At the rev-vdW-DF2//r2SCAN+rVV10 level, CF2 adsorbed on GaN(0001), with three Cl for every four top Ga atoms (coverage 0.95 per nm², intact) (remark: not checked against measurements; the slab has an unscreened polarization field; a bond of the surface opens) shows an E_ads (negative for stable adsorption) of -0.75 eV.
At the rev-vdW-DF2//r2SCAN+rVV10 level, O3 on clean tetragonal SrTiO3(001) with an outermost SrO layer (associative (non-dissociative) adsorption at 0.83 nm⁻²) (remark: the real surface's reconstruction is left out; at best metastable, as a reacted form is lower in r2SCAN+rVV10) shows an E_ads (negative for stable adsorption) of -1.30 eV.
According to RPBE//rev-vdW-DF2, CH3CH2I(ads) on CH2CHCH2-precovered Rh(111) with a CH2CHCH2 areal density of 3.0 × 10^14 cm⁻² (surface cell area 1.01 nm²) (remark: the same calculation in rev-vdW-DF2 missed its lab check on clean surfaces) has an adsorption energy (negative values indicate binding) of 0.31 eV and a ΔΔE_ads vs. clean surface (positive = weaker binding) of 0.63 eV.
According to rev-vdW-DF2//r2SCAN+rVV10, AlEt3 adsorbed on Si(100)-(2×1), with one F on each dimer atom (associative (non-dissociative) adsorption at 0.85 nm⁻²) (remark: not checked against measurements; counts from the monomer, though the vapour can be largely dimers; at best metastable, as a reacted form is lower in r2SCAN+rVV10) has an E_ads (negative for stable adsorption) of -0.59 eV.
According to RPBE-D3//r2SCAN+rVV10, Br2 adsorbed on the clean m-HfO2(-111) surface (associative (non-dissociative) adsorption at 0.76 nm⁻²) (remark: not checked against measurements; at best metastable, as a reacted form is lower in r2SCAN+rVV10) has an E_ads (negative for stable adsorption) of -0.67 eV.
At the rev-vdW-DF2 level, HCN adsorbed on the Si-terminated Mo3Si(110) surface pre-covered by 11.8 N nm⁻² (surface cell area 1.35 nm²) (remark: this method missed its lab check on clean surfaces; the surface itself rearranges; the layer rearranges into a higher form than its reference, and a lower one may exist; the layer has a lower arrangement that the search missed; may include a further rebuilding of the surface) shows an adsorption energy (negative values indicate binding) of -1.46 eV and a ΔΔE_ads vs. clean surface (positive = weaker binding) of 0.09 eV.
At the optB88-vdW//rev-vdW-DF2 level, H2 on Br/Mo(321) at an Br precoverage of 7.2 atoms/nm² (surface cell area 1.11 nm²) (remark: the same calculation in rev-vdW-DF2 missed its lab check on clean surfaces) shows an adsorption energy (negative values indicate binding) of -0.18 eV.
At the rev-vdW-DF2//r2SCAN+rVV10 level, acetic acid adsorbed on GaAs(100)-(2×2), ending in As dimers with one H each (coverage 0.78 per nm², intact) (remark: not checked against measurements) shows an E_ads (negative for stable adsorption) of -0.48 eV.